Calculated properties

| crystal | symmetry | case | functional | remark | cell volume per atom [Å³ per atom] |
|---|---|---|---|---|---|
| orthorhombic SnTiBa2O6 | Pmm2 | biaxially strained by +0.75% in the (001) plane | rigid-ion Morse (force field) | doubtful | 13.6 |